Calculated properties

1. ZrO2 (Pbca): TPSS (remark: doubtful: it includes the strain energy of another functional's geometry) energy per atom referenced to the P3121 structure -248.0 meV atom⁻¹